First-principles data

Task: estimate the r²SCAN result for Mo substituting for W at the coincidence interface of tetragonal WSi2(110) with Ti-terminated TiN(111) (one solute atom per 0.71 nm², matched at 4:9 surface cells, rotated by 0.2°, TiN strained by 1.2% and 0.4%) (remark: not checked against measurements; an idealized interface, with no sites tried inside the TiN; the conductor would break within itself first).
Answer: impurity segregation energy to the cleaved TiN face from substitutional solution in bulk WSi2 (negative favours segregation) 3.44 eV

Task: estimate the r²SCAN result for Cu replacing W at the coincidence heterointerface of the tetragonal polymorph of WSi2, (110) face, and the Ta-terminated (0001) face of WC-prototype TaN (0.71 nm² of interface per solute atom, surface cell ratio 4:9, relative rotation 0.2°, residual TaN strain 3.1% / 2.3%) (remark: not checked against measurements; an idealized interface, with no sites tried inside the TaN; the host has moments that may be an artifact; the conductor would break within itself first).
Answer: E_seg^FS, substitutional solute from bulk WSi2 to the WSi2 fracture surface (negative = bound) -3.19 eV